1. TiRuNb<sub>2</sub>O<sub>8</sub> [C222]: DFT (PBEsol) (remark: doubtful) average DOS within approximately ±0.4 eV of the Fermi level 0.128 states/eV per atom
2. ordered NbAs<sub>0.5</sub>P<sub>0.5</sub> [Cm], Hf replacing Nb (Hf<sub>Nb</sub>) (site 5 of 6), doped with 8.33% hafnium: DFT (PBEsol) average DOS within approximately ±0.4 eV of the Fermi level 0.317 states/eV per atom
3. LiTlGe [P6<sub>3</sub>mc]: SCAN average DOS within approximately ±0.4 eV of the Fermi level 0.176 states/eV per atom
4. Th3In5 [Cmcm], Pb substituting for In (site 2 of 3), 1 in 20: r2SCAN meta-GGA average DOS within approximately ±0.4 eV of the Fermi level 0.493 states/eV per atom
5. Si<sub>3</sub>GeSn<sub>2</sub> [P3m1], neutral Sn vacancy (V<sub>Sn</sub>) (site 2 of 2), 24 atoms per supercell: r2SCAN meta-GGA average DOS within approximately ±0.4 eV of the Fermi level 0.258 states/eV per atom
6. ordered Hf<sub>0.5</sub>Ti<sub>0.5</sub>Si<sub>2</sub> [F222], W replacing Hf (W<sub>Hf</sub>), 1 in every 6 substituted: DFT (PBE) average DOS within approximately ±0.4 eV of the Fermi level 0.318 states/eV per atom
7. ordered GaP<sub>0.5</sub>Sb<sub>0.5</sub> [R3m]: DFT (PBEsol) average DOS within approximately ±0.4 eV of the Fermi level 0.064 states/eV per atom
8. Mn<sub>2</sub>Al<sub>5</sub> [P4/mbm], Zn replacing Mn (Zn<sub>Mn</sub>), doped with 12.5% zinc: DFT (PBE) average DOS within approximately ±0.4 eV of the Fermi level 0.489 states/eV per atom, spin polarization ratio near the Fermi energy -13.66 %, total magnetization of the cell 12.27 μB, maximum site-projected spin moment 1.995 μB
9. Ga<sub>3</sub>Al<sub>3</sub>N<sub>5</sub>As [Cm]: r2SCAN meta-GGA average DOS within approximately ±0.4 eV of the Fermi level 0.038 states/eV per atom
10. Mo3SnTe8 [Pm]: r2SCAN+rVV10 average DOS within approximately ±0.4 eV of the Fermi level 0.445 states/eV per atom
11. 2H-NbSe<sub>2</sub> [P6<sub>3</sub>/mmc], neutral Se vacancy (V<sub>Se</sub>), 24 atoms per supercell: PBE+D3(BJ) (remark: doubtful) average DOS within approximately ±0.4 eV of the Fermi level 0.564 states/eV per atom
12. ordered Hf<sub>0.5</sub>Ti<sub>0.5</sub>N [P4/mmm], As replacing N (As<sub>N</sub>) (next to 4 Hf and 2 Ti), doped with 5% arsenic: BLYP average DOS within approximately ±0.4 eV of the Fermi level 0.426 states/eV per atom
13. Zr<sub>2</sub>Ga [I4/mcm]: DFT (PBEsol) average DOS within approximately ±0.4 eV of the Fermi level 0.977 states/eV per atom
14. ordered NbMoS<sub>0.5</sub>Se<sub>3.5</sub> [P3m1], P replacing Se (P<sub>Se</sub>) (site 5 of 7), 1 in every 21 substituted: GFN1-xTB (tight binding) average DOS within approximately ±0.4 eV of the Fermi level 0.662 states/eV per atom
15. Ba3P [P-31m], La substituting for Ba, 1 in 18: r2SCAN meta-GGA average DOS within approximately ±0.4 eV of the Fermi level 1.205 states/eV per atom
16. ordered Ge<sub>0.125</sub>Si<sub>0.875</sub> [R3]: GFN1-xTB (tight binding) average DOS within approximately ±0.4 eV of the Fermi level 0.232 states/eV per atom